Calculated properties

Formula; Space group; Functional; Result
ScCu3; P63/mmc; AM05; ΔH_f -0.14 eV/atom
Mo2Ta2Nb3; R-3m; r²SCAN; volume per atom 17.2 A^3/atom